Simulation summary

formula & space group & method & remark & theoretical widest gap near the Fermi level [eV] \\
\hline
CsAgPbF$_{6}$ & P312 & HSE06 hybrid DFT & doubtful & 3.481 \\